DFT results

[transition-state theory on r2SCAN+rVV10] OH-terminated amorphous Al₂O₃ (7.2 OH nm⁻²), CF3COOH adsorbed, 1.11 nm² cell, gas at 10 Pa (remark: not checked against measurements; one patch of a glass that a learned potential made; the slab has a lower form): log10 of the equilibrium fractional coverage of the molecular (non-dissociated) precursor state at 250 °C, ignoring its reactions = -0.8
[transition-state theory on r2SCAN+rVV10] bare (0001) face of ruthenium, methoxo(methyl)bis(methylcyclopentadienyl)hafnium adsorbed on a full inhibitor layer of butanethiol (bound by BuSH → C4H9S* + ½ H2; 5.7 per nm²), less one molecule per cell,, 1.57 nm² cell, gas at 10 Pa (remark: not checked against measurements; with estimated vibrations): log10 of the equilibrium fractional coverage of the molecular (non-dissociated) precursor state at 250 °C, ignoring its reactions = -8.3
[transition-state theory on r2SCAN+rVV10] OH-terminated amorphous SiO₂ (4.1 OH nm⁻²), tetrakis(dimethylamido)hafnium adsorbed on a full inhibitor layer of methanesulfonic acid (bound by MeSO3H + OH* → CH3SO3* + H2O; 3.4 per nm²), 1.45 nm² cell, gas at 10 Pa (remark: not checked against measurements; one patch of a glass that a learned potential made; the adsorbed precursor has a lower state, perhaps behind a barrier; the slab has a lower form; with estimated vibrations): log10 of the equilibrium fractional coverage of the molecular (non-dissociated) precursor state at 250 °C, ignoring its reactions = -10.3
[transition-state theory on ωB97M-V//r2SCAN+rVV10] amorphous Si₃N₄ with 4.3×10¹⁴ cm⁻² NH₂ and 4.3×10¹⁴ cm⁻² NH, tricarbonyl(1,3-cyclohexadiene)ruthenium adsorbed on a full inhibitor layer of acetic acid (bound by AcOH + NH2* → C2H3O2* + NH3; 4.3 per nm²), less one molecule per cell,, 1.16 nm² cell, gas at 10 Pa (remark: not checked against measurements; one patch of a glass that a learned potential made; the slab has a lower form; with estimated vibrations): log10 of the equilibrium fractional coverage of the molecular (non-dissociated) precursor state at 250 °C, ignoring its reactions = -6.4